Compound  Symmetry  Case  Theory  Li insertion capacity [mAh/g]
Co₂P₃O₁₀  P2₁, #4  element: Li  derived from the filling of voids (a learned potential's choice of filling)  71
Ca4Ga3  P4/mmm  element: Li  derived from the filling of voids (a learned potential's choice of filling)  71